Within DD-PBE0 on HSE06 geometries, the Al-Fe pair (Al(Si)–Fe(i)) in Si (charge +1, spin 2, about Cs symmetry, nucleus: Fe with 1 Al at 2.45 Å and 9 Si at 2.47 to 2.90 Å, part of the defect and with the most spin) (remark: transition-metal guests' couplings missed their lab check; the orbital term is left out, and may be large) is found to have an isotropic ⁵⁷Fe hyperfine coupling constant A_iso of -10.9 MHz and an axial component T of the ⁵⁷Fe hyperfine tensor (A∥ = a_iso + 2T) of -1.81 MHz.
Within r2SCAN on HSE06 geometries, interstitial Fe in wurtzite GaN (P63mc) (charge +2, spin 2, about Cs symmetry, nucleus: Fe with 3 N at 1.93 to 2.08 Å and 6 Ga at 2.31 to 2.60 Å, part of the defect and with the most spin) (remark: transition-metal guests' couplings missed their lab check; the orbital term is left out, and may be large) is found to have an isotropic ⁵⁷Fe hyperfine coupling constant A_iso of -11.0 MHz and an axial component T of the ⁵⁷Fe hyperfine tensor (A∥ = a_iso + 2T) of 4.51 MHz.